DFT results

Calculations on TaVMo2P4 [Pmm2] with LAK yield an electronic DOS in a window of about ±0.2 eV centered on the Fermi energy of 0.419 states/eV per atom.
With revPBE, we obtain for W₃Ge₂Si₄ [I4/mmm] (biaxially strained by +2.25% in the (001) plane) an electronic DOS in a window of about ±0.2 eV centered on the Fermi energy of 0.122 states/eV per atom.
With LDA+U, we obtain for Ba₂FeNbO₆ [P4/mmm] (biaxially strained by +3% in the (001) plane) (remark: not the ground state) an electronic DOS in a window of about ±0.2 eV centered on the Fermi energy of 0.049 states/eV per atom, a degree of spin polarisation around EF of 49.91 %, a largest atomic spin magnetic moment of 4.238 μB, a strain energy of 23.52 meV per atom and an average of the two in-plane principal stresses (tension taken as positive) of 9.347 GPa.
With AM05, we obtain for A15 V3Si [Pm-3n] an electronic DOS in a window of about ±0.2 eV centered on the Fermi energy of 1.507 states/eV per atom.
With DFT (r2SCAN), we obtain for TiNbRu₄IrAl₃ [Amm2] (biaxially strained by -2.25% in the (100) plane) (remark: doubtful) an electronic DOS in a window of about ±0.2 eV centered on the Fermi energy of 0.360 states/eV per atom.
With optB88-vdW, we obtain for IrCuAl₆ [P6̄m2] an electronic DOS in a window of about ±0.2 eV centered on the Fermi energy of 0.338 states/eV per atom.
Calculations on LiZnAuSn [F4̄3m] with r2SCAN+D3(BJ) yield an electronic DOS in a window of about ±0.2 eV centered on the Fermi energy of 0.208 states/eV per atom.
Calculations on ZrV3N4 [Cmmm] with DFT (PBE) (remark: not the ground state; doubtful) yield an electronic DOS in a window of about ±0.2 eV centered on the Fermi energy of 0.699 states/eV per atom, a degree of spin polarisation around EF of 33.30 % and a largest atomic spin magnetic moment of 0.764 μB.
With DFT (PBE), we obtain for TiSi₂TaC₄ [P3m1] (+3% strain along [0001], no Poisson relaxation) an electronic DOS in a window of about ±0.2 eV centered on the Fermi energy of 0.283 states/eV per atom, a strain energy of 11.30 meV per atom and a longitudinal stress in uniaxial tension (+) or compression (−) of 10.11 GPa.
Calculations on Nb₃Mo₃PtAl [Pmm2] with PW91 yield an electronic DOS in a window of about ±0.2 eV centered on the Fermi energy of 1.140 states/eV per atom.
With DFT (r2SCAN), we obtain for HfNbCr₂Mo₄ [P4/mmm] (+2% strain along [001], no Poisson relaxation) (remark: doubtful: the average over energy may be far from the value at the Fermi level itself, and can even change the other way) an electronic DOS in a window of about ±0.2 eV centered on the Fermi energy of 0.716 states/eV per atom.
Calculations on Ti₃Se₄Te₂ [P3̄m1] with DFT (r2SCAN) yield an electronic DOS in a window of about ±0.2 eV centered on the Fermi energy of 0.332 states/eV per atom.
Calculations on PbSnS3 [R3m] (+1.6% biaxial strain in the (0001) plane) with DFT (PBE) (remark: doubtful: the average over energy may be far from the value at the Fermi level itself, and can even change the other way) yield an electronic DOS in a window of about ±0.2 eV centered on the Fermi energy of 0.168 states/eV per atom.
Calculations on MnNiAlSn [F4̄3m] with DFT (PBEsol) yield an electronic DOS in a window of about ±0.2 eV centered on the Fermi energy of 0.686 states/eV per atom, a ⟨vF⟩ of 2.995 10⁵ m/s, a degree of spin polarisation around EF of -57.82 % and a largest atomic spin magnetic moment of 3.337 μB.
Calculations on TaW [Cmme] (biaxially strained by -0.5% in the (100) plane) with DFT (r2SCAN) yield an electronic DOS in a window of about ±0.2 eV centered on the Fermi energy of 0.675 states/eV per atom, a ⟨vF⟩ of 6.069 10⁵ m/s, a strain energy of 0.901 meV per atom and an average of the two in-plane principal stresses (tension taken as positive) of -1.976 GPa.
Calculations on ordered Cd₀.₅Hg₀.₅Te [P6̄m2] (initial space group Amm2) with DFT (PBEsol) (remark: doubtful) yield an electronic DOS in a window of about ±0.2 eV centered on the Fermi energy of 0.258 states/eV per atom.